Calculated properties

| Formula | Symmetry | Case | Method | H adsorption energy at an anion site [eV] |
|---|---|---|---|---|
| (001)-oriented AgNb$_{2}$O$_{6}$ surface | P2$_{1}$/c | - | r2SCAN meta-GGA | -2.36 |
| MoO$_{3}$ (molybdenum trioxide) | P2$_{1}$2$_{1}$2$_{1}$ | (011) slab, on: anion | r2SCAN meta-GGA | -0.53 |
| (001)-oriented Ho$_{2}$Mn$_{2}$O$_{7}$ surface | P2$_{1}$ | - | r2SCAN+U | -1.72 |
| Na4MoO5 | P-1 | (001) surface | r2SCAN meta-GGA | -0.11 |
| (001)-oriented HgMn$_{6}$O$_{13}$ surface | P-1 | on: anion | r2SCAN+U | -0.94 |
| (010)-oriented Na$_{2}$Y$_{2}$B$_{2}$TeO$_{10}$ surface | P2$_{1}$/c | on: anion | r2SCAN meta-GGA | 0.17 |
| (010)-oriented CaMnAlO$_{4}$ surface | Pnma | on: anion | r2SCAN meta-GGA | -0.38 |
| Sr8MgV3O16 | C2/m | (001) surface, on: anion | r2SCAN+U | -1.05 |
| Ti19V4O48 | C2/m | (010) surface, on: anion | r2SCAN+U | -1.71 |
| (112)-oriented beta-mercuric chromate surface | - | on: anion | r2SCAN meta-GGA | -0.66 |
| La16CuNi7O32 | P-1 | (100) surface, on: anion | r2SCAN+U | -1.30 |
| (100)-oriented MnTiO$_{4}$ surface | Cmmm | on: anion | r2SCAN+U | -2.76 |
| (010)-oriented V$_{2}$MoO$_{8}$ surface | Pmn2$_{1}$ | on: anion | r2SCAN+U | -1.12 |
| (001)-oriented V$_{4}$Si$_{4}$O$_{13}$ surface | P-1 | - | r2SCAN+U | -0.15 |
| CeBiHf10O24 | P1 | (001) surface, on: anion | r2SCAN meta-GGA | -2.24 |
| (001)-oriented Lu$_{6}$CoV$_{5}$O$_{24}$ surface | I-4 | - | r2SCAN+U | -1.81 |